Computed values

underdense amorphous InGaZnO4 of density 5.24 g/cm³, O atom (neighbours In at 2.13 Å (which has 5 O), In at 2.15 Å (6 O), In at 2.16 Å (6 O)), defect-free, quenched sample 2, 1 eV broadening, energy scale calibrated to ZnO's measured peak / r²SCAN with half a core hole (remark: not checked against measurements; a learned potential made the glass) / peak cross-section of the O K-edge absorption (1st of 3 peaks) 1.31 Mb / peak cross-section of the O K-edge absorption (2nd of 3 peaks) 0.81 Mb / peak cross-section of the O K-edge absorption (3rd of 3 peaks) 0.60 Mb